DFT results

When Ba3Cu2IrRh3Sn6 in F222 is calculated with PET-MAD-S 1.6 (machine-learned potential), the average volume per atom is 24 A^3/atom. We ran GGA-PBEsol on O15SbSr5Ta3 in P3m1 and found that its average volume per atom is 13 A^3/atom. We ran PET-OMat-S (machine-learned potential) on ordered Ba0.5Sr0.5Au2 in P6/mmm and found that its average volume per atom is 28 A^3/atom. When F6FeMgSn in C2 is calculated with PET-OMat-S (machine-learned potential), the average volume per atom is 15 A^3/atom. We ran GFN1-xTB (tight binding) on C3MoNTi3 in Cm and found that its average volume per atom is 10 A^3/atom. When PdPt3Si8 in C2/m is calculated with GAM, the average volume per atom is 15 A^3/atom. When Zr3Co3ZnHg2 in Amm2 is calculated with r²SCAN (remark: doubtful), the average volume per atom is 17 A^3/atom. When Hf3Ir10Ta3 in P2/m is calculated with r²SCAN, the average volume per atom is 16 A^3/atom.